Sr2InAlO5 in Cmc21; r²SCAN; average vibrational frequency of the strontium atoms 146 cm-1; average vibrational frequency of the indium atoms 172 cm-1; average vibrational frequency of the aluminum atoms 439 cm-1; average vibrational frequency of the oxygen atoms 407 cm-1